Computed values

Within GGA-PBE, a (010) slab of MnP-type PdSi (Pnma) (5.2 Å film) is found to have a N(E) within ~0.2 eV of EF of 0.393 states/eV per atom.